Simulation summary

[HSE06] LuSrBaH7 [C2/c, no. 15]: computed smallest direct gap = 3.00 eV